[DFT-r2SCAN] Si(100)-(2×1), with one OH and one H on each dimer, and every OH on the same side of the row, then modified (OH replaced by Cl: 0.8 per nm²), recoil ejection of Cl from the surface, kick along the outward normal to the Cl atom, which has 1 Cl-Si bond to the surface and lies 0.14 Å below the highest atom, 1.18 nm² cell at 0 K (remark: Bader's method divides the host's own bonds unreliably): mean Bader charge on the bonded Si neighbors before the kick = 0.63 e